1. monoclinic Ag₂La₂O₅ (C2/m, #12): r2SCAN meta-GGA volume 15 Å³/atom
2. Fe2Ni3Pt (P4/mmm): rev-vdW-DF2 (remark: doubtful: it includes the strain energy of another functional's geometry) enthalpy of formation 0.0 eV per atom
3. trigonal Ba₂CaTe₃ (P3̄m1, #164): DFT-LDA harmonic mean of the directional hole effective masses 0.325 m0, modulus of rigidity (Hill average) 21.37 GPa, aggregate Young's modulus Y (VRH) 54.37 GPa, elastic stiffness constant C11 65.81 GPa, elastic stiffness constant C12 21.88 GPa
4. tetragonal AsBiTl₂ (I4̄2d, #122): r2SCAN meta-GGA enthalpy of formation 0.1 eV per atom
5. tetragonal BCuSe₂ (I4̄2d, #122), at the lattice parameters of CuBS₂: GGA-PBEsol avg. NN distance rNN 2.023 angstrom, avg. NN distance at the Se site (2 neighbors) 1.959 angstrom
6. orthorhombic Hf₂PdSi₂ (Immm, #71): SevenNet-0 (machine-learned potential) min. optical phonon freq. at Γ (imag. as negative) 85.44 cm-1
7. tetragonal Al₂CuNi (I4̄m2, #119): r2SCAN meta-GGA computed band-gap energy 0.0 eV
8. monoclinic As₂BGa₂N (Cm, #8): r2SCAN meta-GGA N(E) within ~0.4 eV of EF 0.076 states/eV per atom, max. Γ phonon freq. (computed cell) 644.0 cm-1
9. cubic RuW₃ (Pm3̄n, #223): GGA-PBEsol volume 15 Å³/atom
10. orthorhombic MoPt₂ (Immm, #71), uniaxial strain ∥ [010]: -3%: r2SCAN meta-GGA min. optical phonon freq. at Γ (imag. as negative) 114.5 cm-1
11. orthorhombic AsBi₃Nb₂Ta₂ (Pmm2, #25): MGGAC N(E) within ~0.2 eV of EF 0.255 states/eV per atom
12. hexagonal MoNiRu₂ (P6̄m2, #187): SevenNet-l3i5 (machine-learned potential) volume 14 Å³/atom